Simulation summary

| Compound | Space group | Functional | Remark | Result |
|---|---|---|---|---|
| PbHg4Se2Te3 | R3m, No. 160 | AM05 | - | atomic volume 34.7 A^3/atom |
| BaPdO3 | P63/mmc | rSCAN | doubtful: it includes the strain energy of another functional's geometry | relative energy vs. the P63mc polymorph 10.02 meV atom⁻¹ |
| Mg4PdAl | I422, No. 97 | BLYP+SOC | - | electronic density of states near the Fermi level (within about 0.2 eV) 0.333 states/eV per atom |
| RbAu2PTe4 | I222, No. 23 | WC | - | formation enthalpy -0.15 eV per atom |